Computed values

| Formula | Case | Method | Remark | Result |
|---|---|---|---|---|
| Cr at the (11-22)[1-100] symmetric tilt grain boundary of hcp Ru | substituting on the most compressed Ru site, one solute atom per 0.95 nm² | r2SCAN meta-GGA | this method missed its lab check | segregation energy from a substitutional site in bulk Ru (negative if bound) -0.05 eV |
| tin at the coincidence-lattice interface between Ru(0001) and the O-terminated (0001) face of α-quartz SiO₂ | one solute atom per 0.82 nm², matched at 13:4 surface cells, rotated by 13.9°, SiO2 strained by -0.9% and -0.9% | r2SCAN meta-GGA | not checked against measurements; an idealized interface, with no sites tried inside the SiO2 | segregation energy from a substitutional site in bulk Ru (negative if bound) (most stable site) -1.38 eV |
| Ti at the coincidence interface of Ru(0001) with two sheets of graphene | one solute atom per 0.82 nm², matched at 13:16 surface cells, rotated by 13.9°, graphene strained by -1% and -1% | r2SCAN+rVV10 | not checked against measurements; an idealized interface, with no sites tried inside the graphene | segregation energy from a substitutional site in bulk Ru (negative if bound) (most stable site) -0.96 eV |
| Sn at the coincidence boundary between Ru (0001) and WC-prototype TaN (0001) terminated by N | substituting on the most open Ru site, one solute atom per 1.01 nm², matched at 16:13 surface cells, rotated by 13.9°, TaN strained by 2.2% and 2.2% | r2SCAN meta-GGA | not checked against measurements; an idealized interface, with no sites tried inside the TaN | segregation energy from a substitutional site in bulk Ru (negative if bound) -0.25 eV |
| Zn at the Ru(0001)/TiN(001) coincidence interface | one solute atom per 1.01 nm², matched at 16:11 surface cells, rotated by 4.3°, TiN strained by 3.1% and -0.2% | r2SCAN meta-GGA | not checked against measurements; an idealized interface, with no sites tried inside the TiN | segregation energy from a substitutional site in bulk Ru (negative if bound) (most stable site) -1.12 eV |
| Pd at the coincidence-site-lattice interface Ru(0001)/bcc Ta(110) | substituting on the most open Ru site, one solute atom per 0.76 nm², matched at 6:5 surface cells, rotated by 19.5°, Ta strained by 0.2% and -1.8% | r2SCAN meta-GGA | not checked against measurements; an idealized interface, with no sites tried inside the Ta | segregation energy from a substitutional site in bulk Ru (negative if bound) -0.48 eV |